- the reaction CH3CCHC(CH3)O* + O* → CH3CCHC(CH2)O* + OH* on Mo(110): r²SCAN+rVV10//rev-vdW-DF2 (remark: the same calculation in rev-vdW-DF2 missed its lab check) barrier height from the separately adsorbed reactants 1.42 eV
- amorphous InGaZnO4 of low density (5.53 g/cm³), Zn atom (bonded to 4 O; to 5 O without the defect; 3.45 Å from the defect) at interstitial H (charge -1; as H on metal; nearest metals Zn at 1.7 Å, Zn at 1.7 Å, Ga at 3.3 Å, Zn at 3.5 Å and In at 3.7 Å): HSE06 on r²SCAN geometries (remark: such values missed their lab check; a learned potential made the glass; usually not the lowest form at this charge) nuclear quadrupole coupling constant C_Q of ⁶⁷Zn -24.8 MHz
- MoYC2 in Pnma, no. 62, r2SCAN structure, axes b < a < c: LAK + Boltzmann transport with a constant mean free path (remark: the same calculation in r2SCAN missed its lab check; the mean Hall coefficient's sign depends on the scattering that is assumed) ordinary R_H at 295 K (H ∥ a, low-field limit, negative if electron-like) 1.50 ×10⁻¹⁰ m³/C, low-field ordinary Hall constant at 295 K for a field applied along the b direction (positive if hole-like) -6.18 ×10⁻¹⁰ m³/C, low-field ordinary R_H (295 K, H ∥ c) 4.15 ×10⁻¹⁰ m³/C, direction-averaged ordinary low-field Hall coefficient R_H at 295 K (negative for electrons) -0.179 ×10⁻¹⁰ m³/C
- α-cristobalite SiO2(101) with a single-silanol density of 4.9 nm⁻², reaction O-SiHMe2* + H → O-SiHMe(CH2)* + H2 (hydrogen abstraction by a radical; following O-H* + SiH2Me2 → O-SiHMe2* + H2; the grafted Si is bonded to one O of the surface), 1.63 nm² cell: r²SCAN+rVV10 pre-reaction HOMO level of the slab relative to E_vac -7.60 eV, slab ε_LUMO referenced to the vacuum level (before reaction) -1.40 eV, Δμ_z per cell at the TS relative to the surface before reaction (z along the outward normal) -0.12 e Å
- an O vacancy in amorphous In-Ga-Zn oxide (In:Ga:Zn = 5:1:3), 168-atom sample no. 4, Fermi level at the conduction band minimum, against ½O2: HSE06 (relaxed in HSE06) (remark: a learned potential made the glass; not checked against measurements) formation energy at the most stable site in charge state 0 2.59 eV
- bare (100) face of TiN, tricarbonyl(1,3-cyclohexadiene)ruthenium adsorbed on a full inhibitor layer of butanethiol (bound by BuSH → C4H9S* + ½ H2; 5.6 per nm²), 1.78 nm² cell, gas at 10 Pa: transition-state theory on rev-vdW-DF2//r²SCAN+rVV10 (remark: not checked against measurements; its electronic state is in doubt; the reference layer relaxed to a lower form; with estimated vibrations) log10 of the fractional coverage of physisorbed or chemisorbed intact molecules in equilibrium with the gas at 250 °C, not counting reactions -11.6
- amorphous phase of In-Ga-Zn-O with 10:1:1 cation stoichiometry, In atom (bonded to 6 O; 3.73 Å from the defect) at interstitial H (charge +1; as a hydroxyl; nearest metals In at 2.6 Å, In at 2.6 Å, In at 3.0 Å, In at 3.1 Å and In at 3.2 Å): HSE06 on r²SCAN geometries (remark: such values missed their lab check, which had only other elements; a learned potential made the glass; includes a lasting rearrangement of the glass) QCC C_Q for In-115 240 MHz
- bare W(100), one impact of a neutral 25 eV He atom, incident along the normal, on a line that passes 1.19 Å from W at the top and 1.11 Å from W 1.5 Å below the top, slab at 0 K, at the moment of the greatest force on the projectile: RPBE on r²SCAN geometries (remark: not checked against measurements; one trajectory, not a mean) potential energy with respect to the substrate at rest and the projectile at infinite separation 20.58 eV